Calculated properties

aqueous reaction Si(OH)2NH(SiH2NH) (ring cluster model of silicon nitride) + HF with Si–N cleavage at Si(OH)2-NH, microsolvated by 3 extra waters, 1 mol/L etchant, associative route, not the most favorable path found by LC-ωPBE-D3(BJ)/SMD//B3LYP-D4 (remark: this method missed its lab check; ωB97M-V's Si-N barriers are far below those from measured etch rates) -> Δ‡G at 25 °C (greatest increase from the reactants or any preceding local minimum) 25.6 kJ/mol
Ir(111), with a quarter layer of O in fcc hollows (2×2), Cl atom (in Cl3Si; bonded to Si, and to Ir of the surface) of reacted Si2Cl6 (split into Cl2Si (on Ir and O), Cl3OSi (with O from the slab, on Ir) and Cl (on Ir)), coverage 0.98 per nm² by r2SCAN on r2SCAN+rVV10 geometries (remark: other products may be lower) -> Q_Bader of Cl (ground state) -0.67 e, Q_Bader of Cl (final state, incl. core-hole charge) -0.05 e, Bader electron gain ΔN of the adsorbate in response to core ionization (overestimates the transferred charge) 0.50
the aqueous cleavage of the Si-Cl bond of SiH3-Cl by OH⁻, 3 further explicit waters, etchant at 1 mol/L, direct path with no adduct by PBE0-D3(BJ)/SMD//B3LYP-D4 (remark: this method missed its lab check; no saddle was found, so a constrained structure stands in for it; in ωB97M-V/SMD it lies below a neighboring minimum, so is no barrier from that side) -> activation free energy with respect to the isolated reactants at 25 °C (Si–Cl scission with Si–O formation and H transfer) 30.8 kJ/mol
(2×1) phase of Cl-covered Si(001), reaction SiH4(g) + Cl* → H* + SiH3Cl(g) (exchange with a surface group; the two bonds swap partners) at a surface Ge atom next to Si, 2.36 nm² surface cell by r2SCAN+rVV10 (remark: not checked against measurements) -> energy of adsorption before reaction, with negative values for bound states -0.13 eV
the gas-phase dissociative ionization e⁻ + ZrFCl2 → ZrFCl + Cl⁺ + 2 e⁻ by B2GP-PLYP-D3(BJ)//ωB97X-D3(BJ) (remark: not checked against measurements) -> thermochemical reaction threshold ΔE(0 K) 18.26 eV
4H-SiC, silicon vacancy defect next to a silicon vacancy defect, Si_k–Si_k site pair, M(q = -1) = 3 μ_B, M(q = -2) = 4 μ_B by HISS (remark: the same atoms are lower as another defect; the spin is unsure; the pair isn't bound at some charges; one vibration describes it poorly; such values missed their lab check) -> Huang–Rhys factor S for relaxation in charge state -1 from the geometry of charge state -2 2.7, effective phonon energy ħΩ in charge state -1, along the -1/-2 configuration coordinate 43 meV, effective phonon energy ħΩ in charge state -2, along the -1/-2 configuration coordinate 45 meV
tetragonal (P42/nmc) Hf0.5Zr0.5O2 with Y on 12.5% of the cation sites and Nb on 12.5% of the cation sites, stress-free, one quasi-random Hf12Zr12Y4Nb4O64 cell by GGA-PBEsol (remark: not checked against measurements) -> average ion-clamped dielectric constant ε∞ 5.40
wurtzite AlN in P63mc, Mg on Al's site, charge 0, spin 1/2, about C3v symmetry, nucleus: N with 3 Al at 1.84 to 1.88 Å and 1 Mg at 1.99 Å, 3.33 Å from the atom with the most spin, mean of 3 alike by HSE06 hybrid DFT (remark: the sign means little, as η is near 1) -> ¹⁴N nuclear quadrupole coupling constant -0.53 MHz, asymmetry of the EFG tensor 0.97
TaNBr3* + HBr* formation from Ta(HBr)NBr3* on the (10-11) plane of ε-TaN with a terminating N layer by harmonic transition-state theory on RPBE//rev-vdW-DF2 (remark: the saddle has no imaginary mode on a rigid slab) -> base-10 logarithm of the forward reaction rate constant in s⁻¹ at 200 °C 8.5, base-10 logarithm of the forward reaction rate constant in s⁻¹ at 300 °C 9.3, base-10 logarithm of the forward reaction rate constant in s⁻¹ at 400 °C 9.9, log10 of the reverse rate constant in s⁻¹ at 300 °C, per site at unit coverages -0.3
Ru(0001) with one fcc-bound H atom per top-layer Ru atom, C atom (in C4H10AlO; bonded to 3 H and C; one of 2 alike) of reacted AlMe2(OiPr) (split into C4H10AlO (on Ru) and CH4 (with H from the slab, with no bond to the surface)), θ = 0.99 nm⁻² by RPBE ΔSCF on r2SCAN+rVV10 geometries (remark: its lab check passed, but had no case like this; other products may be lower; the hole is probably overscreened in this small cell) -> C 1s BE (vs. EF, one-point calibration to experiment) 284.74 eV
interstitial N at the Σ3 (112)[1-10] symmetric tilt grain boundary in CsCl-type RuAl, solute coverage 1.15 atoms/nm² by r2SCAN meta-GGA (remark: not checked against measurements) -> minimum E_seg with respect to an equivalent bulk RuAl site (negative if bound) -1.01 eV
ordered Sc0.125Al0.875N in Cm, chromium in an interstitial position, alloy with an ordered atomic arrangement by DD-RSH-CAM (remark: a lower state may be missing; less sure for a partly filled d or f shell; this method missed its lab check) -> (3+/2+) level relative to the valence band maximum 3.13 eV, (3+/2+) level's depth below the conduction band minimum 2.88 eV, (2+/1+) level relative to the valence band maximum 4.14 eV, (2+/1+) level's depth below the conduction band minimum 1.87 eV
α-Al2O3 in R-3c, aluminum vacancy defect, net magnetization 3 μB (q = 0), 2 μB (q = -1) by HISS (remark: the spin is unsure; such values missed their lab check) -> Franck–Condon shift dFC in charge state 0, from the geometry of charge state -1 1.57 eV, Huang–Rhys factor S for relaxation in charge state 0 from the geometry of charge state -1 22, effective phonon energy ħΩ in charge state 0, along the 0/-1 configuration coordinate 64 meV, Franck–Condon shift dFC in charge state -1, from the geometry of charge state 0 1.51 eV, Huang–Rhys factor S for relaxation in charge state -1 from the geometry of charge state 0 20, effective phonon energy ħΩ in charge state -1, along the 0/-1 configuration coordinate 66 meV
substitutional Cl at a top-layer Si site of the Si-terminated ZrSi2(021) surface, axes c < a < b, Cl relaxes off the site by rev-vdW-DF2 -> height of Cl relative to the top atomic plane of the clean surface 0.87 Å, displacement Δr of Cl from its nominal lattice site 1.87 Å, nearest Cl–Zr separation 2.61 Å, q_Bader(Cl) -0.68 e, maximum displacement of the host atoms 0.19 Å
gas-phase dissociative ionization e⁻ + EtCOMe → CH3CO + C2H5⁺ + 2 e⁻, parent molecule: 2-butanone by CCSD(T)//ωB97X-D3(BJ) -> thermochemical reaction threshold ΔE(0 K) 11.62 eV
wurtzite BeO, lanthanum substitutional on beryllium, μi = μi(pure element) for every species by HSE06 hybrid DFT (remark: a hybrid suits this metal reservoir poorly; not checked against measurements) -> energy of defect formation with the Fermi level at the gap centre 5.85 eV, stable charge state q at midgap EF 1 e, formation energy (charge +1, Fermi level at VBM) 1.07 eV
gas-phase dissociation SiCl3(NHtBu)⁺ → SiCl3 + NHtBu⁺ (rearranged) by ωB97M-V//ωB97X-D3(BJ) (remark: not checked against measurements) -> D(0 K) 0.58 eV
TaI4(ads) → TaI3(ads) + I(ads) on Si-terminated TaSi2(10-12) by harmonic transition-state theory on optB88-vdW//rev-vdW-DF2 (remark: the same calculation in rev-vdW-DF2 missed its lab check on barriers) -> base-10 logarithm of the forward reaction rate constant in s⁻¹ at 200 °C 12.2, base-10 logarithm of the forward reaction rate constant in s⁻¹ at 300 °C 12.2, base-10 logarithm of the forward reaction rate constant in s⁻¹ at 400 °C 12.2
Mo in Im-3m, kink in the [1-11]-oriented step on the (110) surface, averaged over molybdenum atoms having 12 neighbors within a 3.25 Å radius, from high-index (11 7 -2) without reconstruction, 7.2 Å between kinks, terraces of width 8.6 Å by GGA-PBEsol -> outward displacement from the bulk position normal to the vicinal surface 0.04 Å, average change from bulk in the lengths of bonds to neighboring atoms -0.4 %, occupied d-band center relative to the Fermi level -2.54 eV
a-Zr2Al2O7, reaction Zr-O + H2O → Zr-OH + H-O of one molecule with one Zr-O bond, at one 2.28 Å bond picked as typical, with the attacked Zr bonded to 8 O, and the leaving O to 2 Al and 2 Zr at angles of 99°, 102° and 135° to the bond, at the transition state by r2SCAN+rVV10 (remark: a learned potential made the glass; other bonds change too; the highest of 2 saddles; the attacked bond doesn't fully break; a higher saddle may lie on the way) -> d(Zr–O) between the attacked and leaving atoms 2.57 Å, Zr(attacked)–O(molecule) distance 2.14 Å, distance between the attacking molecule's oxygen and the transferring hydrogen 1.11 Å, leaving O–transferred H separation 1.27 Å
amorphous InGaZnO4, O atom (bonded to 1 In, 1 Ga and 1 Zn; 3.01 Å from the defect) at interstitial H (charge -1; as H on metal; nearest metals Ga at 1.7 Å, Zn at 1.7 Å, Zn at 2.8 Å, Ga at 3.1 Å and Zn at 3.2 Å) by HSE06 on r2SCAN geometries (remark: such values missed their lab check; a learned potential made the glass; usually not the lowest form at this charge) -> C_Q (e²qQ/h) of ¹⁷O 5.17 MHz
gas-phase reaction SeCl(OiPr) → SeCl + OiPr by a collision-limit estimate on ωB97M-V//PBE0-D3(BJ) (remark: not checked against measurements) -> upper bound on log10(k∞/s⁻¹) at 200 °C -7.2, upper bound on log10(k∞/s⁻¹) at 300 °C -2.7, upper bound on log10(k∞/s⁻¹) at 400 °C 0.4
low-cristobalite SiO2(101) (single-silanol coverage: 4.9 nm⁻²), band of the O-H stretch of OH bonded to Hf (the 2nd highest in wavenumber of 3 such; one mode per cell) at the reacting site before the step Hf-O-H* + HfCl4 → Hf-O-HfCl3* + HCl (earlier: HfCl4 binds at O-H and loses Cl as HCl, then H2O replaces the grafted group's Cl with OH, releasing HCl (three times)), cell area 1.6 nm² by GGA-PBEsol -> mean internuclear distance r of the bonds taking part in the stretch 0.969 Å
monoclinic ZrO2 in P21/c, B on Zr's site, charge -1, B relaxed off the site, like an interstitial beside a vacancy, no free-carrier scattering, 1e20 defects/cm³, averaged over directions by r2SCAN + T-matrix and Boltzmann transport (remark: this method missed its lab check on dopants that give free carriers; the defect's scattering is probably a little low; the host's anharmonic force constants fit less well than usual) -> phonon thermal conductivity at 200 K 11.6 W/mK, phonon thermal conductivity at 400 K 6.66 W/mK, phonon thermal conductivity at 600 K 4.88 W/mK